Computed values

Q: What does r2SCAN+rVV10 shifted to the HSE06 gap give for Ba<sub>3</sub>InSe<sub>4</sub>Br (No. 140)?
A: The index of refraction at 589 nm for light polarized perpendicular to the c-axis is 2.40 and the n<sub>c</sub>(589 nm) is 2.47.